First-principles data

Calculations on tetragonal Cs<sub>2</sub>SnCl<sub>4</sub> [I4/mmm, #139] with the Bethe-Salpeter equation for an X-ray absorption spectrum (on r2SCAN's bands) (remark: at one of Cl's 2 sites) yield a cross-section at the first peak of the Cl K edge by the Bethe-Salpeter equation of 0.22 Mb.